Calculated properties

| Formula | Symmetry | Case | Functional | Result |
|---|---|---|---|---|
| Sc3Te2Se2 | C2/m, #12 | gap: HSE06 | Meep, on r²SCAN+rVV10 | mask-induced best-focus difference between two pitches 6.2 nm; dense-line contrast of the mask 98.5 % |
| CuErO2 | R-3m, #166 | - | r²SCANh | formation energy from the elements -2.69 eV per atom |